Computed values

Within r²SCAN-D4//ωB97X-D3(BJ), the oxidative addition Ni(CO)3(g) + HCl(g) → NiHCl(CO)3(g) (remark: the same calculation in ωB97M-V missed its lab check on transition metals' reaction enthalpies) is found to have a H(products) − H(reactants) at 298 K of 19.7 kJ/mol.
Within r²SCAN-D4//PBE0-D3(BJ), the gas-phase reaction Sb(OMe)3 + NH3 → Sb(NH2)(OMe)2 + MeOH (remark: not checked against measurements) is found to have a molar enthalpy of reaction, Δ_rH_m, at 298 K of 32.6 kJ/mol.
the gas-phase reaction Al(iPr-amd)I2 → AlHI2 + CH3CH(CH3)NC(CH3)NC(CH3)CH3 (iPr-amd: N,N'-diisopropylacetamidinate) was studied in r²SCAN-D4//PBE0-D3(BJ) (remark: not checked against measurements), where its 298 K enthalpy of reaction equals 312.4 kJ/mol.
Within ωB97M-V//ωB97X-D3(BJ), the gas-phase oxidative addition Cu(hfac) + Si2H6 → Cu(SiH3)2(hfac) (hfac: hexafluoroacetylacetonate) (remark: this method missed its lab check on transition metals' reaction enthalpies; the bond is only partly broken in the product) is found to have a H(products) − H(reactants) at 298 K of -80.3 kJ/mol, a ΔG of reaction at 100 °C and 1 bar of -23.0 kJ/mol, a ΔG of reaction at 200 °C and 1 bar of -6.7 kJ/mol, a ΔG of reaction at 300 °C and 1 bar of 9.5 kJ/mol and a ΔG of reaction at 400 °C and 1 bar of 25.6 kJ/mol.
the gas-phase reaction W(O)Et4 → W(O)HEt3 + C2H4 was studied in PBE0-D3(BJ) (remark: not checked against measurements), where its molar enthalpy of reaction, Δ_rH_m, at 298 K equals 89.4 kJ/mol and its molar reaction entropy Δ_rS_m at 298 K and 1 bar equals 163 J/(mol K).
the gas-phase reaction AlH2(dmap) → AlH2 + dmap (dmap: 1-dimethylamino-2-propoxide) was studied in r²SCAN+rVV10//PBE0-D3(BJ) (remark: not checked against measurements), where its 298 K enthalpy of reaction equals 536.0 kJ/mol.
the protonolysis reaction WCl5 + HN(CH3)2 → W(N(CH3)2)Cl4 + HCl in the gas phase was studied in PW6B95-D3(BJ)//ωB97X-D3(BJ) (remark: the same calculation in ωB97M-V missed its lab check on transition metals' reaction enthalpies; strong spin-orbit coupling is left out), where its H(products) − H(reactants) at 298 K equals -26.7 kJ/mol.
Within ωB97M(2)//PBE0-D3(BJ), the gas-phase reaction Al(CH3CH(CH2)CH3)2(dmap) → Al(CH3CH(CH2)CH3)2 + dmap (dmap: 1-dimethylamino-2-propoxide) (remark: not checked against measurements) is found to have a 298 K enthalpy of reaction of 584.6 kJ/mol.
the gas-phase oxidative addition RhCp + H2 → RhH2Cp was studied in CCSD(T)//ωB97X-D3(BJ) (remark: the same calculation in ωB97M-V missed its lab check on transition metals' reaction enthalpies), where its H(products) − H(reactants) at 298 K equals -131.4 kJ/mol.
the gas-phase reaction Rh(OAc)3 + NH3 → Rh(NH2)(OAc)2 + AcOH was studied in CCSD(T)//PBE0-D3(BJ) (remark: not checked against measurements), where its molar enthalpy of reaction, Δ_rH_m, at 298 K equals 98.2 kJ/mol.
the gas-phase reaction NbF5 → NbF4 + F was studied in PBE0-D3(BJ) (remark: not checked against measurements), where its 298 K enthalpy of reaction equals 503.9 kJ/mol and its ΔrS at 298 K, 1 bar equals 151 J/(mol K).
Within r²SCAN-D4//PBE0-D3(BJ), the gas-phase reaction AlH(CH3)I → Al(CH3)I + H (remark: not checked against measurements) is found to have a 298 K enthalpy of reaction of 328.3 kJ/mol.